DFT results

Calculations on AgNaO<sub>2</sub> in Cmcm with SevenNet-l3i5 (machine-learned potential) yield a lowest optical-branch frequency at the BZ center (negative for an imaginary mode) of 46.02 cm-1.
With OFR2, we obtain for Sn<sub>4</sub>AgAuPd<sub>2</sub> in P-3m1 (under uniaxial strain of +1.5% in the [0001] direction) a computed E<sub>gap</sub> of 0.00 eV.
With r2SCAN, we obtain for IrKSe<sub>2</sub> in R-3m (with the lattice vectors of KIrS<sub>2</sub>) a CBM effective mass of 0.33 mₑ.
Calculations on Cs2K2CdAsP in R3m with MS1 yield a computed E<sub>gap</sub> of 1.10 eV.
Calculations on Mn5Co6Si in Immm (+1.5% biaxial strain in the (001) plane) with MACE-MPA-0 (machine-learned potential) yield a strain energy per atom of 5.931 meV atom⁻¹ and a mean in-plane stress σ<sub>∥</sub> (positive = tensile) of 5.272 GPa.
With rev-vdW-DF2, we obtain for PtLaGe<sub>2</sub>Si in I4mm (remark: without LO-TO splitting) a highest optical phonon frequency at Γ of 354 cm-1.
With TM, we obtain for Al<sub>5</sub>Ta in R32 a formation energy from the elements of -0.19 eV/atom.
Calculations on Ba2UCuO6 in I4/m with r2SCAN (remark: doubtful: the cell is unstable against strain in DFT) yield a polycrystalline shear modulus in the Voigt-Reuss-Hill approximation of 19.12 GPa, a Hill-averaged Young's modulus of 54.13 GPa, a C<sub>11</sub> of 203.5 GPa, a C<sub>12</sub> of 86.76 GPa, a C<sub>13</sub> of 81.90 GPa and a C<sub>33</sub> of 109.3 GPa.